{"compound": "an O vacancy near the interface of amorphous Al2O3 on amorphous InGa3Zn2O8", "system": "1.9 Å into the amorphous Al2O3 from interface 2, at a site bonded to 2 Al", "method": "TASK", "remark": "one site in one model; a metastable level in HSE06; not converged with the cell's size; the same calculation in HSE06 missed its lab check", "(+1/0) charge transition level above the a-InGa3Zn2O8 VBM [eV]": 2.70}
{"compound": "V_Ga close to the interface of amorphous HfO2 deposited on amorphous InGa3Zn2O8", "system": "depth in a-InGa3Zn2O8 = 3.0 Å, relative to interface 1", "method": "HISS", "remark": "one site in one model; the defect moves or rebonds away from this site; includes a wider rearrangement of the stack; the same calculation in HSE06 missed its lab check", "(+2/0) charge transition level above the a-InGa3Zn2O8 VBM [eV]": 1.58}